Calculated properties

DFT (LDA) run on PbAl2TiO6 in P-3m1 finished: density of electronic states g(E) within roughly 0.2 eV on either side of the Fermi level = 0.401 states/eV per atom, largest atomic spin magnetic moment = 0.000 μB
HSE06@PBE run on ordered WS1.5Se0.5 in P3m1, +1% uniaxial deformation along [11-20] finished: calculated energy band gap = 1.3 eV
DFT-PBEsol run on orthorhombic tridymite (silicon dioxide) in C2221, uniaxial ε_[010] = +4.5%, ε⊥ = 0 finished: calculated energy band gap = 5.5 eV; vs experiment: unstrained SiO2 (quartz, P3121): band gap 9.0 eV (approximate)
DFT-PBEsol run on Ca3ZnF8 in Cmmm, -3.6% biaxial strain in the (100) plane finished: calculated direct band gap = 5.624 eV
PET-MAD-S 1.6+D3(BJ) (machine-learned potential) run on ordered GaTe0.25Se0.5S0.25 in P3m1, (0001) plane strained biaxially by -4.5% (remark: without LO-TO splitting) finished: top zone-centre optical mode = 355 1/cm
EAM (force field) run on TaMo in R-3m, (0001) plane strained biaxially by +1.5% finished: total energy per atom referenced to zero strain = 8.825 meV atom⁻¹, average in-plane stress (tensile positive) = 5.599 GPa
DFT-PBE run on LiInOTe in Pmm2, -2.25% biaxial strain in (001), no Poisson relaxation finished: average nearest-neighbour interatomic distance = 2.285 Å
SevenNet-l3i5 (machine-learned potential) run on Pb2NbRuO6 in P4/mmm finished: elastic modulus C44 = 48.50 GPa
DFT-PBEsol run on La2NiSnO6 in P4/mmm (remark: doubtful) finished: largest atomic spin magnetic moment = 0.547 μB
MS2 run on MnVP2Br2 in Pm finished: magnetic moment = 0.5 μB/atom
DFT-PBE run on SnGe2O6 in C222 finished: calculated direct band gap = 2.378 eV
HSE06@PBE run on AuGaO3 in C2/c finished: calculated direct band gap = 3.303 eV
DFT-PBEsol run on CsCl-type ruthenium aluminide, (111) plane strained biaxially by +1% finished: frequency of the lowest Γ-point optical mode (negative values denote imaginary frequencies) = 305.4 1/cm
DFT-PBEsol run on γ-silicon nitride in Fd-3m, +1.5% biaxial strain in (001), no Poisson relaxation (remark: doubtful) finished: mh* (harmonic average over directions) = 0.775 m0
PET-MAD-S 1.6 (machine-learned potential) run on ordered AlSb0.5As0.25P0.25 in P-42m finished: frequency of the lowest Γ-point optical mode (negative values denote imaginary frequencies) = 68.12 1/cm
GFN1-xTB (tight binding) run on In6N5P in P3m1 finished: elastic modulus C44 = 18.44 GPa